{"formula": "Co at the Σ5 symmetric tilt grain boundary on the (310) plane with [001] tilt axis in fcc Rh", "case": "Rh substitutional site, 1.8 Å off the boundary plane, 1 solute/0.91 nm²", "xc": "r²SCAN", "remark": "this method missed its lab check", "E_seg vs. substitutional solute in bulk Rh (E_seg < 0: segregation favored) [eV]": -0.13}